Computed values

HfNi12Ga3 (P4/mmm)
functional: GGA-PBE
calculated E_CBM − E_VBM over the mesh k-points only (may exceed the true Eg, taken as 0 if below 0.1 eV): 0.00 eV

hexagonal CsBe3CoF9 (P-6c2)
functional: r²SCAN
magnetic moment: 0.21 μB per atom